Calculated properties

ωB97M-V//ωB97X-D3(BJ) gives gaseous MoFCl2⁺ (cation of: dichlorofluoromolybdenum) a lowest-energy spin multiplicity of 3.
ωB97M-V//ωB97X-D3(BJ) predicts that gaseous RhI⁻ (anion of: rhodium monoiodide) has a lowest-energy spin multiplicity of 2.
ωB97M-V//ωB97X-D3(BJ) predicts that gaseous NiCp2⁻ (rearranged, anion of: bis(cyclopentadienyl)nickel) has a lowest-energy spin multiplicity of 2.
ωB97M-V//ωB97X-D3(BJ) predicts that gaseous PtBr4⁻ (anion of: platinum tetrabromide) has a lowest-energy spin multiplicity of 2.